{"formula": "La diffusion along the Σ11 (113)[1-10] symmetric tilt grain boundary in fcc Rh", "xc": "GGA-PBEsol", "remark": "the same calculation in r2SCAN missed its lab check", "segregation energy relative to the most stable site in bulk Rh (negative = favourable) [eV]": -1.56}